Relaxed structures from a DFT study of Mg on Zr's site next to interstitial H in ZrO2 (P21/c)

They can include metastable forms, forms that only their symmetry keeps from distorting, and reference structures, such as a clean host or a free molecule. Many lattices were held, and may come from another functional. Learned potentials proposed many of the starting structures, and made any amorphous part.

A supercell with the defect (1 H, 1 Mg, 96 O and 47 Zr atoms, net moment 1 μB), relaxed in HSE06:
145
Lattice="-4.2917 -10.4497 -5.2508 4.2917 -10.4497 5.2508 -11.1685 5.2249 5.2802" pbc="T T T"
Zr -3.392 -10.23 -3.722
O -4.955 -9.12 -2.742
O -4.505 -11.806 -2.495
O -4.499 -6.576 -2.499
O -2.615 -14.78 -1.839
O -7.794 -9.591 -1.797
O -2.608 -9.53 -1.849
O -2.617 -4.323 -1.847
Zr -6.106 -10.726 -1.498
Zr -6.059 -5.449 -1.52
Zr -3.802 -13.287 -1.102
Zr -8.968 -8.06 -1.09
Zr -3.829 -8.07 -1.099
O -2.105 -17.4 -0.787
O -7.234 -12.288 -0.756
O -2.104 -12.16 -0.792
O -12.438 -6.885 -0.76
O -7.251 -6.947 -0.79
O -2.126 -6.92 -0.769
O -0.231 -19.632 -0.118
O -5.368 -14.42 -0.111
O -0.23 -14.409 -0.136
O -5.387 -9.19 -0.115
O -0.231 -9.174 -0.128
O -10.542 -9.148 -0.117
O -10.537 -3.957 -0.118
O -5.37 -3.955 -0.133
O -0.224 -3.955 -0.129
O -4.898 -11.713 0.137
O -10.077 -6.489 0.13
O -4.932 -6.482 0.14
O -3.041 -13.959 0.793
O -8.21 -8.721 0.805
O -3.047 -8.733 0.787
O -13.339 -3.552 0.766
O -8.207 -3.513 0.799
O -3.045 -3.526 0.809
Zr -1.347 -18.083 1.109
Zr -6.427 -12.793 1.136
Zr -1.332 -12.839 1.099
Zr -11.641 -7.605 1.116
Zr -6.501 -7.608 1.117
Zr -1.351 -7.603 1.106
Zr -11.648 -2.397 1.112
Zr -6.487 -2.392 1.136
Zr -1.333 -2.4 1.1
Zr -4.23 -15.45 1.536
Zr 0.899 -15.462 1.517
Zr -9.406 -10.223 1.524
Zr -4.235 -10.21 1.536
Zr 0.908 -10.223 1.514
Zr -9.388 -5.003 1.542
Zr -4.281 -4.984 1.527
Zr 0.924 -5.006 1.515
Zr -4.273 0.186 1.549
O -2.534 -16.577 1.838
O -7.655 -11.305 1.828
O -2.533 -11.347 1.837
O -12.857 -6.134 1.874
O -7.686 -6.126 1.852
O -2.553 -6.118 1.895
O -7.735 -0.916 1.854
O -2.549 -0.926 1.858
O -5.782 -14.316 2.514
O -0.657 -14.338 2.495
O -10.968 -9.105 2.513
O -5.804 -9.086 2.52
O -0.656 -9.107 2.501
O -10.961 -3.884 2.518
O -5.836 -3.927 2.461
O -0.659 -3.896 2.509
O -5.813 1.364 2.515
O -0.203 -11.8 2.745
O -5.413 -1.305 2.719
O -5.36 -17.002 2.757
O -10.508 -11.796 2.768
O -5.342 -11.773 2.764
O -10.514 -6.564 2.761
O -0.187 -6.582 2.757
O -5.332 -6.544 2.776
O -10.526 -1.343 2.772
O -8.58 -14.7 3.335
O -3.469 -14.776 3.424
O 1.666 -9.569 3.42
O -8.639 -9.55 3.431
O -3.465 -9.534 3.417
O -8.624 -4.317 3.434
O -8.635 0.92 3.423
O -3.413 -4.205 3.521
H -2.947 -3.34 3.626
Zr -6.905 -15.898 3.724
Zr -12.078 -10.679 3.747
Zr -6.936 -10.662 3.74
Zr -1.767 -10.678 3.732
Zr -12.076 -5.443 3.747
Zr -6.886 -5.398 3.746
Zr -6.925 -0.224 3.736
Zr -1.703 -5.505 3.754
Zr -12.086 -0.227 3.75
Zr 0.474 -13.287 4.15
Zr -9.847 -13.268 4.168
Zr -4.666 -13.281 4.173
Zr -9.827 -8.052 4.159
Zr -4.681 -8.062 4.161
Zr 0.486 -8.087 4.168
Zr -9.829 -2.834 4.172
Mg -4.869 -2.642 4.173
Zr -9.829 2.387 4.172
O -2.968 -12.156 4.477
O 2.182 -12.172 4.471
O -8.136 -12.15 4.476
O -8.124 -6.928 4.473
O -2.977 -6.913 4.481
O -8.131 -1.715 4.481
O -6.248 -9.187 5.139
O -1.094 -9.194 5.137
O -6.185 -3.965 5.19
O -10.942 -11.731 5.398
O -5.802 -11.727 5.388
O -0.627 -11.733 5.372
O -10.94 -6.491 5.395
O -5.802 -6.527 5.385
O -0.624 -6.514 5.384
O -10.95 -1.268 5.407
O -5.83 -1.218 5.4
O -10.95 3.955 5.404
O -3.909 -8.75 6.039
O 1.241 -8.754 6.059
O -9.071 -8.749 6.052
O -9.055 -3.521 6.062
O -9.058 1.713 6.054
Zr -7.385 -7.631 6.357
Zr -2.215 -7.619 6.368
O -3.917 -3.491 6.395
Zr -7.328 -2.399 6.355
Zr -5.116 -10.231 6.792
Zr -5.199 -5.073 6.794
O -8.57 -11.373 7.113
O -3.425 -6.154 7.107
O -8.555 -6.131 7.116
O -8.55 -0.906 7.109
O -6.686 -9.105 7.771
O -6.696 -3.897 7.804
O -6.224 -6.562 8.024
Zr -7.801 -5.451 9.015
